Formula & Symmetry & System & Method & Remark & Result \\
\hline
rutile MgF$_{2}$ & P4$_{2}$/mnm, #136 & N$_{F}$ defect & DD-RSH-CAM & the host's gap may be too wide & transition level ε(-/2-) measured from the VBM 11.81 eV; transition level ε(-/2-) measured down from the CBM 2.39 eV \\
one Ni atom on a free-standing trigonal-prismatic (1H) MoS$_{2}$ monolayer with two adjacent S top-bottom pairs missing & - & - & rev-vdW-DF2 on r²SCAN+rVV10 geometries & the same calculation in r2SCAN+rVV10 missed its lab check & E$_{ads}$ at the most favorable site, referenced to the isolated atom, positive for binding 4.32 eV; saddle-point energy for passing through, measured from the free-atom limit -2.76 eV; ΔE at the most stable site, relative to an adatom on the defect-free sheet -0.90 eV; E$_{TS}$ for penetration vs. adatom on the pristine sheet 0.66 eV \\
substitutional fluorine impurity (F_O) in amorphous In$_{2}$O$_{3}$ & - & O site initially coordinated by four In (2.10, 2.18, 2.21, 2.22 Å), Fermi level at the CBM, chemical potentials from ½F$_{2}$ and ½O$_{2}$ & HISS & a learned potential made the glass; not checked against measurements; one site in one model; includes a lasting rearrangement of the glass & defect formation energy E^f[X^q] for q = -1 0.86 eV \\
gas-phase dissociative electron attachment e⁻ + Si(vinyl)F2 → SiF2⁻ + C2H3 & - & - & r²SCAN-D4//ωB97X-D3(BJ) & not checked against measurements & thermochemical threshold at 0 K 1.74 eV \\
amorphous Si3N4 with 4.3 NH2 and 4.3 NH per nm² & - & bis(cyclopentadienyl)ruthenium adsorbed on a full inhibitor layer of acetylacetone (enol) (bound by Hacac + NH2* → C5H7O2* + NH3; 3.4 per nm²), less one molecule per cell,, 1.16 nm² cell & transition-state theory on r²SCAN+rVV10 & not checked against measurements; one patch of a glass that a learned potential made; the slab has a lower form; with estimated vibrations & activation energy for molecular desorption from the Arrhenius equation at 250 °C 0.63 eV; log10 of the pre-exponential factor for molecular desorption in s⁻¹ at 250 °C 16.3; decadic logarithm of the molecular desorption rate constant in s⁻¹ at 150 °C 8.8; decadic logarithm of the molecular desorption rate constant in s⁻¹ at 250 °C 10.3; decadic logarithm of the molecular desorption rate constant in s⁻¹ at 350 °C 11.2 \\
thermal ALD of Al3Ta on Al-terminated Al3Ta(110) from TaCp(CO)4, then Al(CH3)3, then H2 & - & doses: 10 Pa for 2 s then 100 Pa for 10 s then 100 Pa for 10 s, with 5 s purges & a mean-field microkinetic model on r²SCAN+rVV10//rev-vdW-DF2 (worse than guessing on published processes) & this model missed its lab check; the model has no sink for the precursor's carbon, so any that stays limits growth; no growth of Al3Ta, with solid TaC favoured; that may be false, as this functional puts deposition too far uphill & net Al gain per ALD cycle at a substrate temperature of 100 °C 0.00 atoms/nm²; net Ta gain per ALD cycle at a substrate temperature of 100 °C 0.00 atoms/nm² \\
a free-standing (001) film of 10 cation layers cut from rutile (P42/mnm) TiO2 & - & 2×2 cell, with 8 H2O taken up on each face per 84 Å² cell & one-shot HSE06 on r²SCAN+rVV10 orbitals and geometries & not checked against measurements; sensitive to the arrangement of H; the k-mesh can miss a band edge & average ionization potential of the two surfaces 6.85 eV \\
hydroxylated α-Al$_{2}$O$_{3}$ (0001) facet with bridge-bonded OH at a surface concentration of 15.3/nm² & - & adsorbed product of the step O-H* + Ir(acac)3 → O-Ir(acac)2* + Hacac, θ = 0.73 nm⁻² & r²SCAN on r²SCAN+rVV10 geometries & the product may have lower forms & change in vacuum level on adsorption (after minus before) 0.16 eV \\
(0001) face of ruthenium with 25% of its hcp hollows filled by oxygen in a 2×2 superstructure & - & F atom (bonded to Ru of the surface; one of 2 alike) of reacted F2 (split into 2 × F (on Ru)), θ = 0.99 nm⁻² & r²SCAN on r²SCAN+rVV10 geometries & other products may be lower & Bader atomic charge q(F) in the electronic ground state -0.59 e; final-state Bader charge of F, including the core-hole charge 0.01 e; Bader electrons gained by the adsorbate upon core-hole creation (overestimates the charge transfer) 0.41 \\
cuprostibite (Cu$_{2}$Sb) & - & single-crystalline, specularity parameter p = 0, average over crystal orientations & r²SCAN + spin-orbit coupling + a Boltzmann size-effect model & not checked against measurements; its bulk resistivity comes from a calculation that missed its lab check & thin-film resistivity at 295 K and 5 nm thickness 21.5 μΩ·cm; thin-film resistivity at 295 K and 10 nm thickness 15.9 μΩ·cm; thin-film resistivity at 295 K and 20 nm thickness 12.9 μΩ·cm; thin-film resistivity at 295 K and 50 nm thickness 11.1 μΩ·cm \\
BN & F$\bar{4}$3m, #216 & Ge$_{B}$ defect, each chemical potential set to the energy per atom of the pure element & rev-vdW-DF2 with HSE06 band edges & not converged with the cell's size; not checked against measurements & defect formation energy E^f for a mid-gap Fermi level 6.51 eV; equilibrium charge state for a mid-gap Fermi level 1 e \\
CaF$_{2}$ & Fm$\bar{3}$m, #225 & C1 (fluorite) structure, fully relaxed tensile deformation in the [100] direction & r2SCAN & past the first instability in r2SCAN & transverse strain ε$_{⊥}$ orthogonal to [010] and the load under an applied tensile strain of 27.5% -2.7 %; transverse strain ε$_{⊥}$ orthogonal to [010] and the load under an applied tensile strain of 30% -2.6 %; transverse strain ε$_{⊥}$ orthogonal to [010] and the load under an applied tensile strain of 32.5% -2.4 %; transverse strain ε$_{⊥}$ orthogonal to [010] and the load under an applied tensile strain of 35% -2.1 %; transverse strain ε$_{⊥}$ orthogonal to [010] and the load under an applied tensile strain of 37.5% -1.8 %; transverse strain ε$_{⊥}$ orthogonal to [010] and the load under an applied tensile strain of 40% -1.5 % \\
In-Ga-O in the amorphous phase (In:Ga at. ratio 1:2) & - & Ga atom (bonded to 4 O; 3.97 Å from the defect) at an O vacancy (charge +2; the missing O was bonded to 2 In and 2 Ga; nearest metals In at 2.1 Å, Ga at 2.4 Å, Ga at 2.5 Å, In at 2.5 Å and Ga at 3.6 Å) & HSE06 on r²SCAN geometries & such values missed their lab check; a learned potential made the glass & quadrupole interaction constant C_Q of the ⁷¹Ga nucleus 19.4 MHz \\
amorphous In-Zn oxide (In:Zn = 1:1) & - & Zn atom (bonded to 4 O; 3.00 Å from the defect) at an O vacancy holding two H (charge +2; as one H on metal and a hydroxyl; the missing O was bonded to 4 In; nearest metals In at 1.9 Å, In at 2.2 Å, In at 2.3 Å, In at 2.3 Å and Zn at 3.5 Å) & r2SCAN & such values missed their lab check; a learned potential made the glass & ⁶⁷Zn quadrupole coupling C_Q (eQV_zz/h) 33.7 MHz; η$_{Q}$ 0.66 \\
adsorbed HI on Al-terminated Al$_{3}$Ti(110) & - & - & rev-vdW-DF2 & some starts fell apart, so it may be short-lived & ΔZPE of adsorption 0.02 eV; adsorbate net charge from Bader charge analysis -0.07 e; ΔΦ upon adsorption (1 adsorbate per 1.4 nm²) -0.13 eV; top harmonic vibrational frequency of the adsorbed species 2049 cm⁻¹ \\
m-ZrO$_{2}$ & - & Cu$_{Zr}$ defect, charge 0, spin 1/2, about C1 symmetry, nucleus: Zr with 7 O at 2.05 to 2.28 Å, 2.11 Å from the atom with the most spin & HSE06 & hardly checked against measurements for such a metal; the isotropic part is numerically unsure by about 3 MHz; the isotropic part lacks core polarization & isotropic component of the ⁹¹Zr hyperfine tensor 11.5 MHz \\
one Y atom on free-standing monolayer 1H-MoSe2 with two Se vacancies, one in each face and as close as they can be & - & - & HSE06+rVV10 on r²SCAN+rVV10 geometries & not checked against measurements; leaving the opening costs more & out-of-plane migration barrier through the layer from the landing site 1.92 eV \\
α-quartz SiO$_{2}$ & P3$_{2}$21, #154 & P$_{Si}$ defect, total magnetic moment 1 μB for q = 0 and 0 μB for q = -1, metastable configuration at q = 0 & HSE06 & one charge is never the lowest (negative U) & offset ΔQ of the potential energy curve minima for charge states 0 and -1 8.03 amu^½ Å; ΔR$_{max}$ between charge states 0 and -1 1.26 Å \\
diamond cubic Si & Fd-3m & interstitial As, charge +1, no free-carrier scattering, 1e20 defects/cm³ & r²SCAN + T-matrix and Boltzmann transport & this method missed its lab check on dopants that give free carriers & phononic thermal conductivity k$_{ph}$ at 200 K 79.2 W/mK; phononic thermal conductivity k$_{ph}$ at 400 K 46.3 W/mK; phononic thermal conductivity k$_{ph}$ at 600 K 34.1 W/mK \\
gas-phase reaction Ru(EtCp)(dmpd) → Ru(EtCp) + dmpd & - & dmpd: 2,4-dimethylpentadienyl & ωB97M-V//PBE0-D3(BJ) & not checked against measurements; unsure, as CCSD(T) disagrees & DH_298 (bond dissociation enthalpy) 505.6 kJ/mol; Gibbs free energy of reaction at 298 K and 1 bar 436 kJ/mol; Gibbs free energy of reaction at 500 K and 1 bar 388 kJ/mol; Gibbs free energy of reaction at 700 K and 1 bar 341 kJ/mol \\
amorphous InGaZnO4 of low density (5.53 g/cm³) & - & O atom (bonded to 1 In, 1 Ga and 2 Zn; 3.96 Å from the defect) at an O vacancy holding one H (charge +1; as H on metal; the missing O was bonded to 2 In, 1 Ga and 1 Zn; nearest metals Ga at 1.8 Å, In at 2.2 Å, In at 2.6 Å, Zn at 3.6 Å and Zn at 3.7 Å) & LAK on r²SCAN geometries & such values missed their lab check; a learned potential made the glass; includes a lasting rearrangement of the glass & ¹⁷O quadrupole coupling C_Q (eQV_zz/h) 3.40 MHz \\
TiN(001)/amorphous HfO$_{2}$/TiN(001) with an excess of 5.2 O atoms nm⁻² & - & Hf atom (bonded to 6 O at 2.05 to 2.19 Å; 3.0 Å from the defect's centre; 2.9 Å into the amorphous HfO2 from the electrode's outer plane) at an N vacancy (in the electrode's outer plane) in a stack & LAK ΔSCF on r²SCAN geometries & atoms' shifts narrowly missed their lab check; one small model of the interface; the stack has a lower, rebuilt form; atoms move off their sites; the shift's zero is unsure by a few tenths of an eV; the frozen core made Hf's shifts 21% too large in test molecules & Hf 4f binding energy minus its average over sites 3 to 5.5 Å from the metal in amorphous HfO$_{2}$ without the defect 0.26 eV \\
amorphous In-Ga-Zn-O (In:Ga:Zn = 5:1:6) & - & In atom (neighbours O at 2.04, 2.09, 2.09 and 2.12 Å; nearest metal Zn at 3.02 Å; 2.4 Å from the defect) at an O vacancy (charge +2; the missing O was bonded to 2 In and 2 Zn; nearest metals Zn at 2.0 Å, Zn at 2.4 Å, In at 2.4 Å, In at 2.7 Å and Zn at 3.0 Å) & r2SCAN & such values missed their lab check, which had only other elements; a learned potential made the glass & ¹¹⁵In quadrupole coupling C_Q (eQV_zz/h) -310 MHz; η$_{Q}$ 0.76 \\
the reaction PF2O* → PF2* + O* on Rh(211) & - & - & r²SCAN+rVV10//rev-vdW-DF2 & not checked against measurements; the slab's lower magnetic state isn't used & reaction energy with each species adsorbed separately 0.50 eV \\